DFT results

(41-51) twin boundary in WC-type WC by PBEsol + Landauer transport (remark: the same calculation in r2SCAN missed its lab check on pure metals' clean boundaries) -> specific resistance 12.7 fΩ m², mean electron reflection probability 79.4 %, Landauer conductance per area 0.06235 ×10¹⁵ S/m²
(111)-oriented CoSi2–B–CoSi2 sandwich with Si-terminated CaF2-structure leads and 8.2 interlayer atoms per nm², listed from the bottom up, close-packed rows parallel, the two leads twinned by PBEsol + Landauer transport (remark: the same calculation in r2SCAN missed its lab check on sharp joins of pure metals; an idealized interface) -> specific resistance 1.34 fΩ m², mean electron reflection probability 52.8 %, Landauer conductance per area 0.3944 ×10¹⁵ S/m²
hcp Ru(0001) / one sheet of 2H-TaS2 / hcp Ru(0001) junction, listed from the bottom up, matched at 13:9:13 surface cells, strained by up to 1.3%, each crystal's close-packed rows turned from the last one's by 14° then 14°, taking the sheet's zigzag rows by r2SCAN + Landauer transport (remark: this method missed its lab check on sharp joins of pure metals; an idealized interface) -> specific resistance 6.01 fΩ m², mean electron reflection probability 91.0 %, Landauer conductance per area 0.1514 ×10¹⁵ S/m²
the (10-15)[1-210] symmetric tilt grain boundary in hcp Os by PBEsol + spin-orbit coupling + Landauer transport (remark: the same calculation in r2SCAN missed its lab check) -> specific resistance 0.965 fΩ m², mean electron reflection probability 57.9 %, Landauer conductance per area 0.5997 ×10¹⁵ S/m²
the C11b MoSi2(110) / 11.3 N atoms per nm² / C11b MoSi2(110) junction, listed from the bottom up, close-packed rows parallel by PBEsol + Landauer transport (remark: the same calculation in r2SCAN missed its lab check on sharp joins of pure metals; an idealized interface; sensitive to the cell, as the crystal has few channels; a lower structure may exist) -> specific resistance 34.5 fΩ m², mean electron reflection probability 80.7 %, Landauer conductance per area 0.02337 ×10¹⁵ S/m²
asymmetric (1 0 1)/(-5 -3 1) GB (θ = 111°) in NiSi with the MnP structure by PBEsol + Landauer transport (remark: the same calculation in r2SCAN missed its lab check on pure metals' clean boundaries; may not be converged) -> specific resistance 1.65 fΩ m², mean electron reflection probability (incident from the (1 0 1) grain) 50.6 %, mean electron reflection probability (incident from the (-5 -3 1) grain) 50.0 %, Landauer conductance per area 0.3055 ×10¹⁵ S/m²
bcc W(110) / δ-Ni2Si(010) junction, listed from the bottom up, matched at 9:2 surface cells, strained by up to 2.1%, each crystal's close-packed rows turned from the last one's by 6° by r2SCAN + Landauer transport (remark: this method missed its lab check on sharp joins of pure metals; an idealized interface) -> specific resistance 2.48 fΩ m², mean electron reflection probability (incident from the lower W) 66.6 %, mean electron reflection probability (incident from the upper Ni2Si) 63.2 %, Landauer conductance per area 0.2612 ×10¹⁵ S/m²
the Σ65 (11 3 0)[001] symmetric tilt grain boundary in bcc W by r2SCAN + Landauer transport (remark: this method missed its lab check) -> specific resistance 0.944 fΩ m², mean electron reflection probability 45.2 %, Landauer conductance per area 0.4791 ×10¹⁵ S/m²
MnP-structure NiSi(010) / 7-plane N-terminated rock-salt TiN(111) / MnP-structure NiSi(010), listed from the bottom up, matched at 4:15:4 surface cells, strained by up to 3.7%, each crystal's close-packed rows turned from the last one's by 5° then 5° by r2SCAN + Landauer transport (remark: this method missed its lab check on sharp joins of pure metals; an idealized interface; may not be converged) -> specific resistance 4.78 fΩ m², mean electron reflection probability 73.0 %, Landauer conductance per area 0.1528 ×10¹⁵ S/m²
(11-25)[1-100] STGB in hcp Hf by PBEsol + Landauer transport (remark: the same calculation in r2SCAN missed its lab check; a lower structure may exist; may depend on the cell's size) -> specific resistance 2.74 fΩ m², mean electron reflection probability 61.6 %, Landauer conductance per area 0.2243 ×10¹⁵ S/m²
Σ5 (001) twist grain boundary in rock-salt TaC by PBEsol + Landauer transport (remark: the same calculation in r2SCAN missed its lab check on pure metals' clean boundaries) -> specific resistance 2.14 fΩ m², mean electron reflection probability 66.9 %, Landauer conductance per area 0.3122 ×10¹⁵ S/m²
interface between hcp Ru(0001) and bcc Mo(001), listed from the bottom up, matched at 5:3 surface cells, strained by up to 2.6%, each crystal's close-packed rows turned from the last one's by 14° by PBEsol + Landauer transport (remark: the same calculation in r2SCAN missed its lab check; an idealized interface; a lower structure may exist) -> specific resistance 1.01 fΩ m², mean electron reflection probability (incident from the lower Ru) 65.5 %, mean electron reflection probability (incident from the upper Mo) 53.4 %, Landauer conductance per area 0.5897 ×10¹⁵ S/m²
Si-terminated fluorite CoSi2(111) / about 5 Å of melt-quenched TaN / Si-terminated fluorite CoSi2(111) junction, the lowest in energy of 3 small samples, listed from the bottom up, close-packed rows parallel, the two leads aligned by LAK + Landauer transport (remark: the same calculation in r2SCAN missed its lab check on sharp joins of pure metals; a learned potential made the glass; the film has reacted with the leads) -> specific resistance 4.28 fΩ m², mean electron reflection probability 77.8 %, Landauer conductance per area 0.1818 ×10¹⁵ S/m²
CsCl-structure NiAl(110) / 7-plane Ta-terminated rock-salt TaN(111) / CsCl-structure NiAl(110), listed from the bottom up, matched at 8:11:8 surface cells, strained by up to 2.4%, each crystal's close-packed rows turned from the last one's by 8° then 8° by LAK + Landauer transport (remark: the same calculation in r2SCAN missed its lab check on sharp joins of pure metals; an idealized interface) -> specific resistance 2.71 fΩ m², mean electron reflection probability 73.6 %, Landauer conductance per area 0.2717 ×10¹⁵ S/m²
fcc Rh(111)/hcp Ru(0001)/fcc Rh(111) junction with 7 atomic layers of Ru, listed from the bottom up, strained by up to 0.4%, close-packed rows parallel, the two leads twinned by r2SCAN + Landauer transport (remark: this method missed its lab check on sharp joins of pure metals; an idealized interface; it has moments that may be an artifact) -> specific resistance 0.523 fΩ m², mean electron reflection probability 53.6 %, Landauer conductance per area 1.024 ×10¹⁵ S/m²
the asymmetric 50.1° grain boundary (2 -3 0)/(-2 8 -7) (Σ39) in fcc Al by LAK + Landauer transport (remark: the same calculation in r2SCAN missed its lab check; a lower structure may exist) -> specific resistance 0.432 fΩ m², mean electron reflection probability (incident from the (2 -3 0) grain) 36.6 %, mean electron reflection probability (incident from the (-2 8 -7) grain) 37.0 %, Landauer conductance per area 0.8507 ×10¹⁵ S/m²
Ir-rich antiphase domain boundary on (1 1 1), displacement 1/2[1 -1 1], in CsCl-type IrAl by PBEsol + Landauer transport (remark: the same calculation in r2SCAN missed its lab check on pure metals' clean boundaries; may not be converged) -> specific resistance 4.26 fΩ m², mean electron reflection probability 58.2 %, Landauer conductance per area 0.1367 ×10¹⁵ S/m²
Σ17 (223)[1-10] symmetric tilt grain boundary in rock-salt ZrN by r2SCAN + Landauer transport (remark: this method missed its lab check on pure metals' clean boundaries; may not be converged) -> specific resistance 2.96 fΩ m², mean electron reflection probability 77.4 %, Landauer conductance per area 0.2616 ×10¹⁵ S/m²
Σ61 (650)[001] symmetric tilt grain boundary in fcc Rh by PBEsol + Landauer transport (remark: the same calculation in r2SCAN missed its lab check; a lower structure may exist; may depend on the cell's size) -> specific resistance 0.184 fΩ m², mean electron reflection probability 29.8 %, Landauer conductance per area 1.623 ×10¹⁵ S/m²
the bcc W(110) / about 10 Å of melt-quenched Ti3SiN4 / bcc W(110) junction, mean of 3 small samples, listed from the bottom up, close-packed rows parallel by r2SCAN + Landauer transport (remark: this method missed its lab check on sharp joins of pure metals; a learned potential made the glass) -> specific resistance 7.10 fΩ m²
the (11-26)[1-100] symmetric tilt grain boundary in hcp Re by PBEsol + spin-orbit coupling + Landauer transport (remark: the same calculation in r2SCAN missed its lab check) -> specific resistance 1.20 fΩ m², mean electron reflection probability 54.8 %, Landauer conductance per area 0.4576 ×10¹⁵ S/m²
bcc Mo(110) / Al3-terminated C15 Al2Ca(111) junction, listed from the bottom up, matched at 12:3 surface cells, strained by up to 2.6%, close-packed rows parallel by PBEsol + Landauer transport (remark: the same calculation in r2SCAN missed its lab check on sharp joins of pure metals; an idealized interface) -> specific resistance 1.86 fΩ m², mean electron reflection probability (incident from the lower Mo) 73.1 %, mean electron reflection probability (incident from the upper Al2Ca) 46.9 %, Landauer conductance per area 0.3230 ×10¹⁵ S/m²
bcc Mo(110) / Sc-terminated C15 Al2Sc(111) junction, listed from the bottom up, matched at 14:4 surface cells, strained by up to 1.9%, close-packed rows parallel by LAK + Landauer transport (remark: the same calculation in r2SCAN missed its lab check on sharp joins of pure metals; an idealized interface) -> specific resistance 2.00 fΩ m², mean electron reflection probability (incident from the lower Mo) 73.3 %, mean electron reflection probability (incident from the upper Al2Sc) 45.7 %, Landauer conductance per area 0.2968 ×10¹⁵ S/m²
fcc Cu(111) / bcc Mo(110) junction, mean of 3 small samples, listed from the bottom up, matched at 10:8 surface cells, strained by up to 0.9%, each crystal's close-packed rows turned from the last one's by 6°, with about 25% of the atoms exchanged at random between the two interfacial planes by r2SCAN + Landauer transport (remark: this method missed its lab check on sharp joins of pure metals; the mixing is imposed, and needn't be stable) -> specific resistance 1.13 fΩ m²